DFT results

| crystal | symmetry | case | functional | remark | result | experimental value |
|---|---|---|---|---|---|---|
| Hg$_2$ZnTe$_3$ | C2, no. 5 | - | PBE0@PBE | - | calculated smallest direct gap 1.956 eV | - |
| B1 AgCl | - | biaxially strained by +2% in the (001) plane, cell otherwise fixed | GFN1-xTB (tight binding) | - | calculated smallest direct gap 3.056 eV | unstrained AgCl (Fm-3m): smallest direct gap = 5.15 eV (single crystal, direct transition at zone centre) |
| ordered HgS$_{0.25}$Se$_{0.5}$Te$_{0.25}$ | P3m1, no. 156 | - | MACE-MPA-0 (machine-learned potential) | - | formation energy per atom -0.17 eV per atom | - |
| Cs2Sn2Cl3Br3 | P4mm | - | PBE+D3 | doubtful: it includes the strain energy of another functional's geometry | formation energy per atom -1.54 eV per atom | - |
| ordered Sn$_{1.5}$GeSi$_{0.5}$N$_4$ | Pm, no. 6 | +1.5% strain along [100], no Poisson relaxation | SevenNet-l3i5 (machine-learned potential) | - | elastic strain energy 1.330 meV per atom; uniaxial normal stress (compression negative) 1.998 GPa | - |
| ordered Sn$_{0.5}$Ge$_{0.5}$S$_{0.5}$Se$_{0.5}$ | Pm, no. 6 | (001) biaxial strain, ε = +3% | r2SCAN+rVV10 | - | m$_e$* 0.29 m_e | - |
| GaAl2As3 | Cm | Cm order with 39% unlike pairs | GGA-PBE | - | hole conductivity effective mass (directional harmonic mean) 0.169 m_e | - |
| ordered Ge$_{0.5}$Sn$_{0.5}$PbC | P3m1, no. 156 | - | GGA-PBEsol | - | density of electronic states g(E) within roughly 0.2 eV on either side of the Fermi level 0.405 states/eV per atom | - |